DFT results

Within transition-state theory on HSE06-D3(BJ)//r2SCAN+rVV10, the reaction O-H* + Ru(PhEt)(Et-chd) → O-Ru(PhEt)(Et-chd·H)* (Ru(PhEt)(Et-chd) = (1-ethyl-1,4-cyclohexadiene)(ethylbenzene)ruthenium) at a full inhibitor layer of butylphosphonic acid (bound by BuPO3H2 + OH* → PC4H10O3* + H2O; 3.4 per nm²), less one molecule per cell, on a-SiO2 slab with 4.1 surface OH per nm² (10 Pa gas pressure, 1.45 nm² cell) (remark: not checked against measurements; a spectator ligand has slipped on or left its metal; an unconfirmed saddle; one patch of a glass that a learned potential made; the slab has a lower form; with estimated vibrations) is found to have a base-10 logarithm of the unimolecular rate constant from the adsorbed state in s⁻¹ at 250 °C of -6.0.
An ordered monolayer of the thiol C6H6S (R-SH → RS* + ½ H2, R = phenyl) on bare Cu(111) surface was studied in rev-vdW-DF2 (remark: this kind of calculation missed its lab check; without the metal adatoms that real thiolates bind), where its grafting density σ with minimum energy per molecule (σ = 3.64, 4.55 or 5.21) equals 3.64 molecules/nm².